Simulation summary

[SCAN] monoclinic Fe2TlNaS4 in Cm (remark: not the ground state; doubtful: it includes the strain energy of another functional's geometry): energy of mixing from TlFeS2 and NaFeS2 in the C2/m structure = 28.72 meV/atom